Computed values

Q: What does r²SCAN+rVV10 and r²SCAN give for GaBaSbS4 (P2_1/m, #11)?
A: The hole Frohlich coupling is 3.62, the hole polaron binding is 87 meV and the mean longitudinal polar phonon is 22 meV.

Task: estimate the r2SCAN result for BaSr3O4 (Cmmm).
Answer: hole Frohlich coupling 5.23, hole polaron binding 307 meV and mean longitudinal polar phonon 54 meV